tantalum nickel arsenide TaNiAs2 [Pnma] / DFT-r2SCAN / wavelength of the dip in R(λ): 410 nm / reflectivity at the dip wavelength: 42 %
ThB12 [Fm-3m] / DFT-r2SCAN / wavelength of the dip in R(λ): 720 nm / reflectivity at the dip wavelength: 17 %
ordered LaPd2As1.5P0.5 [P-4m2] / DFT-r2SCAN / wavelength of the dip in R(λ): 650 nm / reflectivity at the dip wavelength: 41 %
Dy4RhCd intermetallic [F-43m] / DFT-r2SCAN / wavelength of the dip in R(λ): 700 nm / reflectivity at the dip wavelength: 50 %
tetradymite-type Hf2PTe2 / r2SCAN+rVV10 / wavelength of the dip in R(λ): 720 nm / reflectivity at the dip wavelength: 29 %
SrAgAu4 [F-43m] / DFT-r2SCAN / wavelength of the dip in R(λ): 500 nm / reflectivity at the dip wavelength: 51 %
Sc2AgZn6 [P6/mmm] / DFT-r2SCAN / wavelength of the dip in R(λ): 500 nm / reflectivity at the dip wavelength: 44 %
Ho3Ir [Pnma] / DFT-r2SCAN / wavelength of the dip in R(λ): 480 nm / reflectivity at the dip wavelength: 44 %